With r²SCAN, we obtain for NiPd3Ge2 [Ibam, #72] an average QTAIM atomic volume of Ni of 11.3 Å^3, an average QTAIM atomic volume of Pd of 16.4 Å^3 and an average QTAIM atomic volume of Ge of 13.3 Å^3. Calculations on La4FeIn [Immm, #71] with r²SCAN yield an average QTAIM atomic volume of La of 29.1 Å^3, an average QTAIM atomic volume of Fe of 22.8 Å^3 and an average QTAIM atomic volume of In of 43.3 Å^3.